- H loss from cyclo[C(CH₂CH₃)(O)CCHCHCH]* to the surface, giving cyclo[C(CH₂CH₃)(O)CCCHCH]* + H*, on Ru(101̄5): harmonic transition-state theory on optB88-vdW//rev-vdW-DF2 (remark: the same calculation in rev-vdW-DF2 missed its lab check on barriers) lg(k_fwd/s⁻¹) at 200 °C 8.7, lg(k_fwd/s⁻¹) at 300 °C 9.5, lg(k_fwd/s⁻¹) at 400 °C 10.1, log10(k_rev/s⁻¹) at 300 °C, per site at unit coverages 6.8